Computed values

| crystal | space group | system | method | result | expt. |
|---|---|---|---|---|---|
| Mn3Sn | No. 221 | - | r2SCAN | net magnetic moment μ 1.06 μ_B/atom | - |
| TiO2 | Pnma | - | PBE | ρ 2.60 g/cm3; energy above the convex hull of competing phases 12 meV per atom; crystal binding energy relative to isolated atoms 6.89 eV atom⁻¹ | TiO2 (phase not stated): density = 4.25 g/cm³ (theoretical density), cohesive energy = 6.47 eV per atom |
| Cs3Ca2MgBi3 | No. 67 | - | r²SCAN+rVV10 | volume 42.1 Å³/atom | - |
| Sc2TcO5 | No. 12 | - | a learned potential, on a structure that the potential relaxed and DFT didn't | equilibrium volume V0 from ML force field relaxation only (no DFT relaxation) 11.28 Å³/atom; E_f (MLIP energy and geometry, not DFT-relaxed) -3.034 eV atom⁻¹; MLIP energy above competing phases (MLIP-relaxed structure, no DFT relaxation) 26 meV per atom | - |
| orthorhombic Sr2Si | - | - | r²SCAN+rVV10 | net magnetic moment μ 0.00 μ_B/atom | - |
| MnCO3 | No. 146 | - | HSE06 | enthalpy of formation -1.73 eV atom⁻¹ | MnCO3 (rhodochrosite, R-3c): formation enthalpy = -894.1 kJ/mol (298.15 K) |
| AlTiTaO6 | No. 8 | - | HSE06 | calculated band gap Eg 4.20 eV | - |
| K2Sr2CuO2(CO3)2 | No. 64 | - | r2SCAN | calculated band gap Eg 0.33 eV | - |
| AgBI4 | I222 | - | HSE06 | calculated minimum direct band gap 3.26 eV | - |
| TiNiAs | No. 189 | double counting: fixed, kelvin: 600 | PBEsol+DMFT at 600 K with a fixed double counting, paramagnetic | DMFT-calculated electronic gap of the paramagnet 0.0 eV; DMFT quasiparticle mass enhancement m*/mb 1.3; DMFT electronic specific heat coefficient per formula unit 9.5 mJ/(mol K²); maximum single-axis long-lived local moment of the paramagnetic phase from DMFT 0.3 Bohr magnetons; largest equal-time local moment along one axis in DMFT 1.66 Bohr magnetons | - |
| KBa2CrTe5 | No. 63 | - | r²SCAN+rVV10 | ρ 5.52 g/cm3; energy above the convex hull of competing phases 41 meV per atom; crystal binding energy relative to isolated atoms 3.67 eV atom⁻¹; density of states at the Fermi level 0.20 per eV per atom | - |
| V3S4 | No. 176 | double counting: fixed, kelvin: 600 | PBEsol+DMFT at 600 K with a fixed double counting | magnetic-ion PDOS normalized to the total DOS at the poorer DMFT gap edge (0 when the gap is absent or determined by a wide band) 0.0 % | - |
| YAgSn2Se4 | No. 12 | - | HSEsol | calculated band gap Eg 1.12 eV | - |
| U4W2Co9B4 | P6/mmm | - | r2SCAN | net magnetic moment μ 0.16 μ_B/atom | - |
| Mn3Fe2F12 | No. 148 | - | r²SCAN+U | largest atomic magnetic moment 4.24 Bohr magnetons; saturation magnetization 0.27 T; energy advantage of parallel spin alignment over the best alternative arrangement -97 meV per magnetic atom | - |
| K3SrMgSbO6 | C2 | - | r2SCAN | net magnetic moment μ 0.00 μ_B/atom | - |
| V2SI2 | No. 164 | - | r²SCAN+rVV10 | volume 24.4 Å³/atom | - |
| Mo(OH)3 | P1 | - | r²SCAN+rVV10 | calculated minimum direct band gap 2.06 eV | - |
| SrBe2TeO6 | No. 148 | - | r2SCAN | volume 11.9 Å³/atom | - |
| Ca2YCuS4 | Amm2 | - | HSE06 | calculated band gap Eg 2.10 eV | - |
| colquiriite-type LiCaFeF6 | - | element: Li | r²SCAN+U | average Li binding energy 6.62 eV atom⁻¹; mean deinsertion voltage from the starting composition to the Li-free host 6.62 V; (V_filled − V_empty)/V_empty for Li insertion 0.5 %; energy above competing phases after complete Li removal 20 meV per atom; gravimetric energy density as a cathode for Li-ion batteries 818 Wh/kg | - |
| Tl5ScO4 | No. 12 | - | r²SCAN+rVV10 | shear modulus μ 13 GPa; modulus of elasticity 33 GPa | - |
| NaTaWS4 | No. 51 | - | r2SCAN | enthalpy of formation -1.21 eV atom⁻¹ | - |
| ordered In0.5Ga0.5Br | No. 51 | - | HSE06 | calculated minimum direct band gap 1.51 eV | - |